LDA predicts that C20H12N4NiS8 (P-1) (at 1 GPa) has a density of states within about 0.4 eV of the Fermi energy of 0.108 states/eV per atom, a spin polarization P close to the Fermi level of -0.67 % and a highest spin moment of any atom of 0.072 Bohr magnetons.

r2SCAN predicts that orthorhombic La3Pd4Cu4 (Immm, No. 71) has a density of states within about 0.4 eV of the Fermi energy of 0.427 states/eV per atom, a G_VRH of 25.35 GPa, a Young's modulus (Voigt–Reuss–Hill average) of 69.67 GPa, a Poisson's ratio (Voigt–Reuss–Hill average) of 0.374, an aggregate compressional wave velocity VP of 3.850 km/s and an aggregate shear-wave velocity VS of 1.728 km/s.

r²SCAN+D3(BJ) gives orthorhombic TaW2MoSe8 (Imm2, No. 44) a density of states within about 0.4 eV of the Fermi energy of 0.300 states/eV per atom.

r2SCAN predicts that rhombohedral MgFeCl6 (R-3, No. 148) (AFM stacking of FM (10-11) layers) has a density of states within about 0.4 eV of the Fermi energy of 0.388 states/eV per atom and a highest spin moment of any atom of 3.352 Bohr magnetons.